Crystal, Space group, System, Method, Remark, E_form (E_F at midgap) [eV]
KAuSe, Cmcm, "As on Se's site, in the growth that favours it most", r2SCAN+rVV10 with HSE06 band edges, -, 1.08
SrLuCuS₃, "Cmcm, orthorhombic", "V_Cu defect, in the growth that favours it most", r2SCAN with HSE06 band edges, -, -0.16
Sc2S3, Fddd, "F on S's site, site 16e at 0.37 0.12 0.12, in the growth that favours it most", r2SCAN with HSE06 band edges, further charges may be stable, 0.20
delafossite CuAlO₂, "R3̄m, rhombohedral", "Alᵢ defect, in the growth that favours it most", r2SCAN with HSE06 band edges, further charges may be stable, 8.98
Li₂SrGeS₄, "I4̄2m, tetragonal", "Sb_Ge defect, in the growth that favours it most", r2SCAN with HSE06 band edges, -, 0.60
K₂HfH₆, "P6̄2m, hexagonal", "Ta_Hf defect, in equilibrium with the phases into which the crystal would decompose", r2SCAN with HSE06 band edges, -, 0.08
WMoS4, Amm2, "S on Mo's site, in the growth that favours it most", r2SCAN+rVV10 with HSE06 band edges, -, 3.45
Dy₂ZnS₄, "Pnma, orthorhombic", "Mg_Dy defect, site 4a at 0 0 0, in the growth that favours it most", r2SCAN with HSE06 band edges, -, 0.11
Ag2CdSnS4, I-42m, "S vacancy, in the growth that favours it most", r2SCAN+rVV10 with HSE06 band edges, -, 1.62
InPS₄, "I4̄, tetragonal", "As_S defect, in the growth that favours it most", r2SCAN with HSE06 band edges, -, 1.84
ilmenite-type ZnTiO₃, "R3̄, rhombohedral", "Oᵢ defect, in the growth that favours it most", r2SCAN with HSE06 band edges, -, 3.04
IrSbS, "Pbca, orthorhombic", "V_Ir defect, in the growth that favours it most", r2SCAN with HSE06 band edges, -, 1.98
defect zinc blende Si₃P₄, -, "As_Si defect, in the growth that favours it most", r2SCAN with HSE06 band edges, further charges may be stable, 0.88
Lu1 Mo1 Na2 O8 P1, "Ibca, #73", "Na-site Ho, in the growth environment that most promotes this defect", r2SCAN with HSE06 band edges, further charges may be stable, -0.97
BaAg₂O₂, "I4₁/amd, tetragonal", "N_O defect, in equilibrium with the phases into which the crystal would decompose", r2SCAN with HSE06 band edges, -, 4.54
NaRhZrO₄, "Imma, orthorhombic", "Er_Na defect, in the growth that favours it most", r2SCAN with HSE06 band edges, further charges may be stable, 1.77